formula & symmetry & theory & ΔHf [eV per atom] \\
\hline
Ti2Tl2C & P-3m1 & r²SCAN & -0.4 \\
Sc2Au & I4/mmm & LDA & -0.5 \\